Q: What does MACE-MPA-0 (machine-learned potential) give for neutral antisite gallium on the selenium sublattice (site 2 of 4) in Ga8 S3 Se4 Te1 (P3m1, trigonal) (48-atom cell, chemical potentials of the pure elements) (remark: doubtful: it includes the strain energy of another functional's geometry)?
A: The formation energy E$_{f}$ is 2.5 eV.

Q: What does r2SCAN+SOC give for a neutral vacant zirconium site (13-fold site) in In2 Mg1 Pd1 Pt2 Zr3 (Cm, monoclinic) (27-atom cell, chemical potentials of the pure elements) (remark: doubtful: it includes the strain energy of another functional's geometry)?
A: The formation energy E$_{f}$ is 2.8 eV.

Q: What does DFT-r2SCAN give for a neutral Ge-on-S antisite (5-fold site) in Ge6S3SeTe2 (P1) (24-atom cell, from the pure elements) (remark: doubtful: it includes the strain energy of another functional's geometry)?
A: The formation energy E$_{f}$ is 1.5 eV.

Task: estimate the DFT-PBEsol result for a neutral Mo vacancy in TiNbMo2N4 (P-6m2) (32-atom cell, from the pure elements).
Answer: formation energy E$_{f}$ 2.5 eV

Task: estimate the DFT-PBEsol result for neutral antisite palladium on the gallium sublattice in Ga1 Pd5 Zr1 (P4/mmm, tetragonal) (28-atom cell, chemical potentials of the pure elements).
Answer: formation energy E$_{f}$ 3.3 eV

Task: estimate the DFT-r2SCAN result for a neutral Ag interstitial in Ag4Al3 (R3m) (28-atom cell, Al-rich).
Answer: formation energy E$_{f}$ 3.8 eV

Q: What does PET-OMat-S (machine-learned potential) give for a neutral vacant cobalt site (6-fold site) in Co7 Ge6 Ti4 (Im$\bar{3}$m, cubic) (34-atom cell, chemical potentials of the pure elements)?
A: The formation energy E$_{f}$ is 1.5 eV.

Task: estimate the r2SCAN+rVV10 result for neutral interstitial boron in Au8 Ba1 Ni4 (I4/mmm, tetragonal) (26-atom cell, chemical potentials of the pure elements).
Answer: formation energy E$_{f}$ 0.9 eV

Q: What does PET-MAD-S 1.6 (machine-learned potential) give for neutral antisite palladium on the copper sublattice (site 3 of 4) in Au2 Cu4 Pd1 Sn5 (P3m1, trigonal) (36-atom cell, chemical potentials of the pure elements)?
A: The formation energy E$_{f}$ is -0.3 eV.

Q: What does r2SCAN+SOC give for a neutral N vacancy (site 1 of 4) in Ta3W3C2N4 (P3m1) (48-atom cell, from the pure elements) (remark: doubtful: it includes the strain energy of another functional's geometry)?
A: The formation energy E$_{f}$ is 3.9 eV.

Task: estimate the AM05 result for a neutral vacant calcium site (next to 2 Ca and 6 Mg) in Ca4 Mg3 (R$\bar{3}$, rhombohedral) (calcium-rich, 28 atoms/cell) (remark: doubtful: it includes the strain energy of another functional's geometry).
Answer: formation energy E$_{f}$ 0.9 eV

Q: What does r2SCAN+SOC give for a neutral vacant tin site in Cu1 Ni1 Pd4 Sn2 (Pmmm, orthorhombic) (32-atom cell, chemical potentials of the pure elements) (remark: doubtful: it includes the strain energy of another functional's geometry)?
A: The formation energy E$_{f}$ is 2.2 eV.

Task: estimate the DFT-PBEsol result for a neutral vacant sulfur site in Al2 S1 Se2 (Imm2, orthorhombic) (45-atom cell, chemical potentials of the pure elements).
Answer: formation energy E$_{f}$ 2.4 eV

Q: What does DFT-HSE06 give for a neutral C interstitial in Pd9AgSn2 (P4/mmm) (24-atom cell, from the pure elements) (remark: doubtful: it includes the strain energy of another functional's geometry)?
A: The formation energy E$_{f}$ is 1.2 eV.

Task: estimate the LAK result for a neutral vacant antimony site in Au1 Ba1 Sb1 (P6$_{3}$/mmc, hexagonal) (24-atom cell, chemical potentials of the pure elements) (remark: doubtful: it includes the strain energy of another functional's geometry).
Answer: formation energy E$_{f}$ 2.2 eV

Q: What does HSE06+D3(BJ) give for a neutral germanium self-interstitial in Ga1 Ge1 Se1 (R$\bar{3}$m, rhombohedral) (24-atom cell, chemical potentials of the pure elements) (remark: doubtful: it includes the strain energy of another functional's geometry)?
A: The formation energy E$_{f}$ is 3.1 eV.

Q: What does DFT-r2SCAN give for a neutral W vacancy (next to 4 Ta and 4 W) in Ta2W3 (R-3m) (35-atom cell, Ta-rich)?
A: The formation energy E$_{f}$ is 4.2 eV.

Q: What does PET-MAD-S 1.6 (machine-learned potential) give for neutral interstitial hydrogen in Pt1 S8 Sn2 Ti1 (P2/m, monoclinic) (24-atom cell, chemical potentials of the pure elements) (remark: doubtful: it includes the strain energy of another functional's geometry)?
A: The formation energy E$_{f}$ is 0.4 eV.

Task: estimate the DFT-PBEsol result for a neutral vacant carbon site (site 2 of 3) in ordered Zr$_{0.4}$Ti$_{0.6}$C (R$\bar{3}$m, rhombohedral) (40-atom cell, chemical potentials of the pure elements).
Answer: formation energy E$_{f}$ 1.0 eV

Task: estimate the TPSS result for a neutral arsenic self-interstitial in As1 Sr1 (Immm, orthorhombic) (strontium-rich, 32 atoms/cell) (remark: doubtful: it includes the strain energy of another functional's geometry).
Answer: formation energy E$_{f}$ 2.1 eV

Task: estimate the DFT-r2SCAN result for a neutral vacant yttrium site in Au1 Si1 Y1 (P31m, trigonal) (27-atom cell, chemical potentials of the pure elements).
Answer: formation energy E$_{f}$ 3.9 eV

Q: What does r2SCAN+SOC give for a neutral vacant carbon site (next to 4 Hf and 2 Ti) in C2 Hf1 N1 Ti2 (I4mm, tetragonal) (30-atom cell, chemical potentials of the pure elements) (remark: doubtful: it includes the strain energy of another functional's geometry)?
A: The formation energy E$_{f}$ is 1.1 eV.

Task: estimate the DFT-PBEsol result for a neutral Cu vacancy in H6Cu3NiO6Cl2 (R-3m) (36-atom cell, from the pure elements) (remark: doubtful).
Answer: formation energy E$_{f}$ 1.1 eV

Task: estimate the DFT-PBEsol result for neutral antisite indium on the gallium sublattice in As1 Ga1 In2 Sb2 (P$\bar{4}$m2, tetragonal) (24-atom cell, chemical potentials of the pure elements).
Answer: formation energy E$_{f}$ 0.1 eV

Q: What does rev-vdW-DF2 give for a neutral vacant tungsten site in Rh6 Sn1 W1 (P4/mmm, tetragonal) (32-atom cell, chemical potentials of the pure elements) (remark: doubtful: it includes the strain energy of another functional's geometry)?
A: The formation energy E$_{f}$ is 3.9 eV.

Task: estimate the MACE-MPA-0 (machine-learned potential) result for a neutral vacant gold site (next to 6 Au, 2 Ga and 6 Mg) in Au6 Ga1 Mg5 (C2/m, monoclinic) (24-atom cell, chemical potentials of the pure elements).
Answer: formation energy E$_{f}$ 0.8 eV

Q: What does N12 give for neutral interstitial hydrogen in Heusler ZrAu$_{2}$In (Fm$\bar{3}$m, cubic) (32-atom cell, chemical potentials of the pure elements) (remark: doubtful: it includes the strain energy of another functional's geometry)?
A: The formation energy E$_{f}$ is 1.2 eV.

Task: estimate the DFT (LDA) result for a neutral Sc interstitial in Y3Sc5N8 (C2/m) (32-atom cell, from the pure elements) (remark: doubtful: it includes the strain energy of another functional's geometry).
Answer: formation energy E$_{f}$ 3.6 eV

Q: What does DFT (LDA) give for a neutral Bi interstitial in Ge3Bi2S6 (R3m) (33-atom cell, from the pure elements) (remark: doubtful: it includes the strain energy of another functional's geometry)?
A: The formation energy E$_{f}$ is -0.4 eV.

Task: estimate the DFT (LDA) result for a neutral vacant arsenic site in As1 Cs1 Cu1 (C2/m, monoclinic) (36-atom cell, chemical potentials of the pure elements) (remark: doubtful: it includes the strain energy of another functional's geometry).
Answer: formation energy E$_{f}$ 1.6 eV

Q: What does DFT (LDA) give for a neutral Ag-on-Ni antisite in Mg2NiAg (P4/mmm) (32-atom cell, from the pure elements) (remark: doubtful: it includes the strain energy of another functional's geometry)?
A: The formation energy E$_{f}$ is -0.3 eV.

Q: What does SG4 give for a neutral vacant lithium site in Bi1 Cs1 Li1 Tl1 (R3m, rhombohedral) (32-atom cell, chemical potentials of the pure elements) (remark: doubtful: it includes the strain energy of another functional's geometry)?
A: The formation energy E$_{f}$ is 1.1 eV.